Calculated properties

r²SCAN-D4/SMD//B3LYP-D4 predicts that the aqueous wet-etch step in which HCl breaks the Ge-H bond of GeH(GeH3)2-H (a cluster model for germanium) (1 M pre-complexed etchant, +3 explicit H2O, direct reaction, no adduct formed) (remark: this method missed its lab check; ωB97M-V's barriers for Ge and SiGe are far above those from measured etch rates) has an effective activation Gibbs energy at 25 °C (maximum rise above the lowest preceding minimum, reactants included) of 108.2 kJ mol⁻¹ and a log₁₀(k_TST/s⁻¹) per bond (25 °C, [preassociated etchant] = 1 M) of -6.2.

ωB97M-V/SMD//B3LYP-D4 predicts that the hydrolysis of the Si-Si bond in SiH(SiH3)F-SiH3 (a cluster model of silicon) in aqueous solution (alt. to lowest path found, associative mechanism, pure H₂O, 3 additional explicit H₂O) (remark: this method missed its lab check) has an effective activation Gibbs energy at 25 °C (maximum rise above the lowest preceding minimum, reactants included) of 96.4 kJ mol⁻¹.

DLPNO-CCSD(T)/CBS//B3LYP-D4 plus ωB97M-V/SMD solvation gives Si–N bond cleavage by HF together with H3O⁺ in the silicon nitride cluster model Si(NH2)(OH)2-NH2 in aqueous solution (associative mechanism, 3 additional explicit waters, preformed etchant complex at 1 mol/L) (remark: this method missed its lab check; ωB97M-V's Si-N barriers are far below those from measured etch rates) an effective activation Gibbs energy at 25 °C (maximum rise above the lowest preceding minimum, reactants included) of 49.2 kJ mol⁻¹ and a log₁₀(k_TST/s⁻¹) per bond (25 °C, [preassociated etchant] = 1 M) of 4.2.

PBE0-D3(BJ)/SMD//B3LYP-D4 predicts that the aqueous cleavage of the Ge-Ge bond of GeH2(GeH3)-GeH3 (a cluster model of germanium) by F⁻ with NH4⁺ (3 further explicit waters, etchant at 1 mol/L, its parts already together, an alternative to the lowest path found, direct path with no adduct) (remark: this method missed its lab check; rough, as a constrained structure stands in for a saddle; ωB97M-V's barriers for Ge and SiGe are far above those from measured etch rates) has an effective activation Gibbs energy at 25 °C (maximum rise above the lowest preceding minimum, reactants included) of 170.9 kJ mol⁻¹.

DLPNO-CCSD(T)/CBS//B3LYP-D4 plus ωB97M-V/SMD solvation predicts that Si–N bond cleavage in Si(NH2)3-NHSiH3 (silicon nitride cluster model) via acid hydrolysis with aqueous H3O⁺ (with 3 extra explicit solvent waters and 1 molar etchant, a second alternative (associative) to the lowest-lying pathway found) (remark: this method missed its lab check; ωB97M-V's Si-N barriers are far below those from measured etch rates) has an effective activation Gibbs energy at 25 °C (maximum rise above the lowest preceding minimum, reactants included) of 82.0 kJ mol⁻¹.

ωB97M-V/C-PCM//B3LYP-D4 gives aqueous Si–N hydrolysis (cluster: Si(NH2)3-NHCH3, model for: SiCN, reagent: H2O, assisting species: H3PO4) (3 additional explicit H₂O, etchant at 1 mol L⁻¹, associative reaction path) (remark: this method missed its lab check; probably overstates the barrier, as another protonated group would leave first; another path, with a much lower barrier, may be taken instead; ωB97M-V's Si-N barriers are far below those from measured etch rates) an effective activation Gibbs energy at 25 °C (maximum rise above the lowest preceding minimum, reactants included) of 37.9 kJ mol⁻¹ and a log10(k_Eyring/s⁻¹) per bond at 25 °C with 1 mol/L etchant of 6.1.

PBE0-D3(BJ)/SMD//B3LYP-D4 gives the aqueous cleavage of the Si-O bond of SiF2-O in the ring SiF2O(SiH2O)4 (a cluster model of SiO2) by OH⁻ (3 further explicit waters, etchant at 1 mol/L, associative path) (remark: this method missed its lab check) an effective activation Gibbs energy at 25 °C (maximum rise above the lowest preceding minimum, reactants included) of 56.1 kJ mol⁻¹ and a log10(k_Eyring/s⁻¹) per bond at 25 °C with 1 mol/L etchant of 3.0.

PBE0-D3(BJ)/SMD//B3LYP-D4 gives HF-induced Si–C bond scission in Si(OSiH3)3–CH3 (low-k OSG cluster model) in water (3 additional explicit waters, etchant concentration 1 mol/L, associative mechanism, alternative to the lowest-energy path located) (remark: this method missed its lab check) an effective activation Gibbs energy at 25 °C (maximum rise above the lowest preceding minimum, reactants included) of 179.0 kJ mol⁻¹.

ωB97M-V/SMD//B3LYP-D4 gives Si–Si oxidation in SiH2(OH)–SiH2SiH3 (Si cluster model) by CH3COOOH(aq) (reactants plus 3 explicit H2O, etchant conc. 1 M, multistep oxidative route) (remark: this method missed its lab check) an effective activation Gibbs energy at 25 °C (maximum rise above the lowest preceding minimum, reactants included) of 85.3 kJ mol⁻¹, a log10(k_Eyring/s⁻¹) per bond at 25 °C with 1 mol/L etchant of -2.1 and a common logarithm of the per-bond second-order rate constant k2 in L mol⁻¹ s⁻¹ (Eyring theory, 25 °C, infinite dilution) of -2.1.

LC-ωPBE-D3(BJ)/SMD//B3LYP-D4 predicts that the aqueous cleavage of the Ge-F bond of [GeF5-F]²⁻ by acid hydrolysis with H3O⁺ (with 3 extra water molecules treated explicitly, 1 mol L⁻¹ etchant, via a dissociative pathway) (remark: this method missed its lab check) has an effective activation Gibbs energy at 25 °C (maximum rise above the lowest preceding minimum, reactants included) of 71.0 kJ mol⁻¹ and a log10(k_Eyring/s⁻¹) per bond at 25 °C with 1 mol/L etchant of 0.3.

r²SCAN-D4/SMD//B3LYP-D4 predicts that the aqueous cleavage of the Si-N bond of Si(OH)3-NH2 (a cluster model of silicon nitride) by NH2OH (by its O) (3 further explicit waters, etchant at 1 mol/L, an alternative to the lowest path found, associative path) (remark: this method missed its lab check; ωB97M-V's Si-N barriers are far below those from measured etch rates) has an effective activation Gibbs energy at 25 °C (maximum rise above the lowest preceding minimum, reactants included) of 36.7 kJ mol⁻¹.

LC-ωPBE-D3(BJ)/SMD//B3LYP-D4 gives the aqueous reaction Zn(OH)(H2O)2-OGa(OH)2(H2O) + H3PO4 (Zn-O scission, cluster model of In, Ga, Zn or Sn oxide, e.g. IGZO, ITO) (3 additional explicit water molecules, 1 M etchant, pathway in which the metal first binds the incoming group) (remark: this method missed its lab check; the metal has fewer neighbors than in many solids, so may react far more easily than its film; the metal may hold too few waters; ωB97M-V's barriers on metals are below measured ones; forms with a further bridge, which can be much lower, were left out) an effective activation Gibbs energy at 25 °C (maximum rise above the lowest preceding minimum, reactants included) of 12.6 kJ mol⁻¹ and a log10(k_Eyring/s⁻¹) per bond at 25 °C with 1 mol/L etchant of 10.6.